Formula, Symmetry, Theory, Result
indium monosulfide (InS), #12, r2SCAN+rVV10, In 5s orbital occupancy per atom 1.1; occupied In 5s band center relative to the valence band maximum -5.19 eV; In 5p orbital occupancy per atom 1.6; S 3p orbital occupancy per atom 4.6; occupied S 3p band center relative to the valence band maximum -2.76 eV
Ca2CrMoO6, P21/c, r2SCAN+U, maximum spin moment within an atomic sphere 2.37 μ_B; energy difference E_non-AM − EAM between the most stable non-altermagnetic and altermagnetic orders -4.3 meV per magnetic atom
Sr3ZnO4, #65, DFT (r2SCAN), ρ 5.24 g/cm3
CuMnVS4, #74, DFT (r2SCAN), copper 3d density of states at the Fermi energy per eV per copper atom 0.21; manganese 3d density of states at the Fermi energy per eV per manganese atom 0.22; vanadium 3d density of states at the Fermi energy per eV per vanadium atom 0.73; sulfur 3p density of states at the Fermi energy per eV per sulfur atom 0.24
Mn4FeCo10Ge5, #166, DFT (r2SCAN), Ge 4s orbital occupancy per atom 1.4; Ge 4s-band center vs. EF (occupied states) -10.14 eV; Ge 4p orbital occupancy per atom 3.3; Ge 4p-band center vs. EF (occupied states) -4.72 eV
Sr2AcUS6, P21/c, r2SCAN+rVV10, net magnetization 0.00 Bohr magnetons per atom
ScTaCoRu, #99, DFT (r2SCAN), avg. Bader vol. (Sc) 10.4 Å^3; avg. Bader vol. (Ta) 14.1 Å^3; avg. Bader vol. (Co) 17.2 Å^3; avg. Bader vol. (Ru) 20.9 Å^3
NpNi2Ge2, #139, DFT (r2SCAN), interband imaginary permittivity ε″ at 0.5 eV 74; interband imaginary permittivity ε″ at 0.75 eV 33; interband imaginary permittivity ε″ at 1 eV 21; interband imaginary permittivity ε″ at 1.25 eV 16; interband imaginary permittivity ε″ at 1.5 eV 14; interband imaginary permittivity ε″ at 2 eV 12
Zr4TiCu, #123, DFT (r2SCAN), Zr 4d orbital occupancy per atom 3.2; Zr 4d-band center vs. EF (occupied states) -1.46 eV; Ti 3d orbital occupancy per atom 2.8; Ti 3d-band center vs. EF (occupied states) -1.12 eV; Cu 3d orbital occupancy per atom 9.7; Cu 3d-band center vs. EF (occupied states) -3.44 eV
Cu2BeGeSe4, I-42m, DFT (r2SCAN), interband imaginary permittivity ε″ at 3 eV 3.0; interband imaginary permittivity ε″ at 5 eV 8.9
YBC, #12, DFT (r2SCAN), EFG tensor eigenvalue Vzz for Y 3.45 ×10²¹ V/m²; EFG asymmetry parameter η at the Y site 0.01; EFG tensor eigenvalue Vzz for B -2.91 ×10²¹ V/m²; EFG asymmetry parameter η at the B site 0.02; unsigned quadrupole coupling constant (QCC) of B 2.85 MHz; frequency of the uppermost B NQR line 1.43 MHz
Li2ReCl6, #58, DFT (r2SCAN), Re spin moment magnitude (with SOC) 1.79 μ_B
Nb5V2Mo5, C2/m, DFT (r2SCAN), average net Bader charge per Nb atom 0.37 e; average net Bader charge per V atom 0.53 e; average net Bader charge per Mo atom -0.58 e
Na4Cd3(CO3)4(OH)2, #14, r2SCAN+rVV10, Cd 4d orbital occupancy per atom 10; occupied Cd 4d band center relative to the valence band maximum -6.38 eV; H 1s orbital occupancy per atom 0.3; occupied H 1s band center relative to the valence band maximum -6.01 eV; C 2p orbital occupancy per atom 1.4; occupied C 2p band center relative to the valence band maximum -6.08 eV
YbPuGe2O7, #5, r2SCAN+U, theoretical insulating-spin bandgap 3.40 eV
Sr2GeO4, Pna21, DFT (r2SCAN), me* along b 0.42 m_e; electron effective mass along the c axis 0.42 m_e; electron mass parallel to the a-axis 0.44 m_e
BaCeTcN4, #11, DFT (r2SCAN), average electron effective mass 1.90 m_e
PuIClF, R3m, r2SCAN+rVV10, magnetic polarization J 0.56 T
CsAcVS4, #11, r2SCAN+rVV10, occupied V 3d band center relative to the valence band maximum -3.13 eV; S 3p orbital occupancy per atom 4.7; occupied S 3p band center relative to the valence band maximum -3.20 eV
Ba2RhSb, #38, r2SCAN+rVV10, reflectance (λ = 450 nm) 37 %; reflectance (λ = 550 nm) 44 %; reflectance (λ = 633 nm) 48 %; reflectance (λ = 650 nm) 50 %
Ca12Al14O33, I-4, DFT (r2SCAN), rate of change of the band gap with pressure 12.1 meV/GPa; theoretical slope of Eg versus the natural logarithm of volume -1.27 eV; theoretical change in the smallest direct energy gap per unit volumetric strain -1.27 eV; hydrostatic bulk modulus 106 GPa
Sr3Cu2O5, Immm, DFT (r2SCAN), energy separation to the next valence band of the same spin 0.00 eV
CaNiAl2, #63, DFT (r2SCAN), C11 151 GPa; C12 31.8 GPa; C13 53.6 GPa; C22 79.7 GPa; C23 33.0 GPa; C33 138 GPa
Y2Ag3SnS6, #12, DFT (r2SCAN), density of states at the Fermi energy 0.17 per eV per atom